First-principles data

According to r2SCAN+rVV10, Ce-doped polar orthorhombic Hf₀.₅Zr₀.₅O₂ (Pca2₁) with Ce on 12.5% of cation sites (coherent with the (111) plane of the polar phase at -2% biaxial strain, in its own most stable orientation, one SQS supercell (Hf₁₄Zr₁₄Ce₄O₆₄)) has an effective number of nearest neighbors of O of 3.4 and an average bond distance of O to its bonded neighbors of 2.140 angstrom.